Formula; Symmetry; Case; Theory; Remark; Surface energy [J/m2]; lab value
cotunnite (lead(II) chloride); Pnma; (010) face, 9.0 Å thick film; DFT-r2SCAN; -; 0.2; -
Cd2ZnS2Se; Imm2; (010) surface, 6.1 Å film; DFT-PBEsol; -; 0.5; -
(0001)-oriented C40 vanadium disilicide surface; P6₄22; 6.3 Å thick film; PET-OMat-S (machine-learned potential); -; 2.0; -
(112̄0)-oriented hexagonal Co-Ag compound CoAg surface; P6̄m2; 9.2 Å thick film; optB88-vdW; doubtful: it includes the strain energy of another functional's geometry; 1.2; -
(100)-oriented orthorhombic ordered NiGe₀.₅Si₀.₅ surface; Pmn2₁; 5.1 Å thick film; SevenNet-l3i5 (machine-learned potential); -; 1.3; -
(110)-oriented tetragonal ordered PtGe₀.₅Si₀.₅ surface; P4mm; 9.8 Å thick film; DFT-PBE; doubtful: it includes the strain energy of another functional's geometry; 0.5; -
(101)-oriented tetragonal dinickel boride surface; I4/mcm; 6.5 Å thick film; DFT-PBE; -; 2.2; -
monoclinic ruthenium gallium phosphide (Ru₂GaP); P2₁; (100) face, 9.5 Å thick film; PET-OMAD-S (machine-learned potential); -; 2.2; -
(010)-oriented orthorhombic Fe-Co-Ni compound FeCoNi surface; Imm2; 5.2 Å thick film; DFT (LDA); -; 3.1; -
(100)-oriented PbFCl-type BaFI surface; -; 4.6 Å thick film; DFT-PBEsol; -; 0.2; -
δ-WN; P-6m2; (11-20) surface, 5.7 Å film; DFT-PBE; -; 1.6; -
Ni3In2Sb2; C2/m; (001) surface, 9.9 Å film; PET-OMat-S (machine-learned potential); -; 0.6; -
(110)-oriented face-centered cubic palladium surface; -; 7.0 Å thick film; CHGNet 0.3.0 (machine-learned potential); -; 1.2; Pd (fcc, Fm-3m): mean surface energy = 2.1 J/m²
(112̄0)-oriented trigonal Ge₃SSeTe surface; P3m1; 5.9 Å thick film; DFT-r2SCAN; -; 0.3; -
(100)-oriented monoclinic zinc metasilicate surface; C2/m; 17.8 Å thick film; DFT-PBE; -; 1.6; -
(112̄0)-oriented hexagonal Cu-Cd-Sn compound Cu₂CdSn surface; P6̄m2; 4.2 Å thick film; MACE-MPA-0 (machine-learned potential); -; 0.7; -